First-principles data

Q: What does r2SCAN give for Zn-doped Σ13 (314̄0)[0001] symmetric tilt grain boundary in hcp Ru (1 solute atom per 0.83 nm²) (remark: this method missed its lab check)?
A: The segregation energy from a substitutional site in bulk Ru (negative if bound) (most stable site) is -0.76 eV.

Task: estimate the DD-RSH-CAM result for tungsten in an interstitial position in γ-indium(II) selenide (remark: a lower state may be missing; this method missed its lab check).
Answer: highest stable charge 3 e and lowest stable charge -1 e

Q: What does CCSD(T)//ωB97X-D3(BJ) give for the gas-phase ion-pair formation e⁻ + CH2FCHF2 → CHF2CH2⁺ (rearranged) + F⁻ + e⁻ (parent molecule: 1,1,2-trifluoroethane) (remark: not checked against measurements)?
A: The thermochemical threshold energy at 0 K is 9.00 eV.

Task: estimate the detailed balance with unit sticking on optB88-vdW//rev-vdW-DF2 result for Ru(CO)₅ adsorption on Ru/Si-terminated CsCl-type RuSi(110) (remark: the same calculation in rev-vdW-DF2 missed its lab check on binding energies).
Answer: log10 of the desorption rate constant in s⁻¹ (200 °C) -2.6, log10 of the desorption rate constant in s⁻¹ (300 °C) 0.9 and log10 of the desorption rate constant in s⁻¹ (400 °C) 3.4

Q: What does B3LYP-D4/C-PCM give for the intermediate in the aqueous cleavage of the Nb-N bond of NbO(OH)2-NHNbO(OH)2 (a cluster model of the oxidised surface of a nitride of Nb) by HCl (3 further explicit waters, etchant at 1 mol/L, its parts already together, a path on which the metal first binds the new group; at this point: with the bond whole and a new group other than water on the metal)?
A: The Nb-N distance (bond to the leaving group) is 2.280 Å, the Nb-Cl distance (new bond) is 2.500 Å and the angle between the new bond and the bond to the leaving group is 81 degrees.

Q: What does r2SCAN+rVV10 give for Ca-doped polar orthorhombic ZrO₂ (Pca2₁) with Ca on 3.12% of cation sites and charge-compensating vacancies on 1.56% of O sites ((111)-oriented film at -2% epitaxial strain, biaxial, one Zr₃₁CaO₆₃ special quasirandom structure, uniform switching through the t-phase) (remark: not checked against measurements)?
A: The switching barrier is 31.2 meV per formula unit, the energy of the reversed state relative to the start, with the dopants left in place is 20.2 meV per formula unit, the spontaneous polarization (half the charge switched along c) is 51.7 μC/cm² and the spontaneous polarization (normal to the film) is 30.8 μC/cm².

Q: What does r2SCAN on HSE06 geometries give for cobalt incorporated on the hafnium sublattice in monoclinic hafnium(IV) oxide (charge +1, spin 1, about C1 symmetry, nucleus: O with 1 Co at 1.86 Å and 2 Hf at 2.08 to 2.09 Å, 1.86 Å from the atom with the most spin) (remark: a lower, rearranged state exists; the ground state is unsure; in a test radical the isotropic part was over 25% off the all-electron value)?
A: The isotropic ¹⁷O hyperfine coupling a is -0.93 MHz and the axial ¹⁷O hyperfine coupling b (A∥ = a + 2b) is 4.52 MHz.

Q: What does PBEsol give for TiO₂ in the rutile structure with La on 2 of the Ti sites and 1 O site left vacant in 8 formula units (minimum-energy arrangement among those tried, (001) film, biaxial in-plane strain = 0%, P1, ideal rutile coordinate system with a ≤ b) (remark: not checked against measurements; the rutile cell is partly reconstructed; undoped rutile TiO2 comes out much too soft; includes local shifts around the defects)?
A: The mean polar displacement of Ti along a is 0.040 Å, the mean polar displacement of Ti along b is 0.031 Å, the mean polar displacement of Ti along c is 0.027 Å and the ionic polarization from formal charges is 6.1 μC/cm².